First-principles data

According to HSE, a neutral Cu antisite on the Al site (Cu_Al) in Heusler HfCu₂Al (32-atom cell, from the pure elements) (remark: doubtful: it includes the strain energy of another functional's geometry) has a defect formation energy of 0.70 eV.
According to GFN1-xTB (tight binding), substitutional Cd on the Si site (Cd_Si) (site 3 of 4) in 8H-SiC (P6₃mc, #186) (12.5% Cd) has a theoretical largest gap near EF of 1.176 eV and a theoretical E_gap (HOMO-LUMO) of 0.000 eV. Experiment gives undoped SiC (8H, P63mc) a band gap of 2.86 eV (indirect, exciton gap).
At the EV93 level, the (110) facet of ordered PbSe₀.₅Te₀.₅ (P2/m, #10) (7.7 Å film) shows a valence band maximum below the vacuum level of 4.49 eV.
At the HSE level, NaCl-type BaPo shows a cell volume per atom of 46.3 Å³/atom.